DFT results

Task: estimate the r2SCAN, at 300 K with vibrations result for NiMgP (space group Pnma, No. 62).
Answer: mean atomic volume at room temperature (r²SCAN, lattice vibrations included) 13.65 Å^3/atom

Q: What does HSE06 hybrid DFT give for CdMgS2 (space group P-4m2, No. 115)?
A: The average volume per atom is 24.0 Å^3/atom.

Task: estimate the r2SCAN+U result for Ba3FeNb2O9 (space group C2/m).
Answer: shear modulus of elasticity 71.6 GPa and Young's modulus E 184 GPa

Q: What does r2SCAN meta-GGA give for Co2TiHf2Si3 (space group Cmcm, No. 63)?
A: The formation energy from the elements is -0.79 eV per atom.

Q: What does r2SCAN meta-GGA give for PbCa2Ge2 (space group P4/mbm, No. 127)?
A: The magnetization M is 0.00 μB/atom.

Task: estimate the r2SCAN meta-GGA result for NiFe3N (space group Pm-3m, No. 221).
Answer: shear modulus of elasticity 58 GPa and Young's modulus E 158 GPa

Q: What does r2SCANh give for TaTl3O4 (space group Imm2, No. 44)?
A: The formation energy from the elements is -1.77 eV per atom.

Q: What does r2SCAN+rVV10 give for a (10-1)-oriented surface of In5Rh2 (space group C2/m, No. 12)?
A: The surface energy σ is 1.09 J m-2.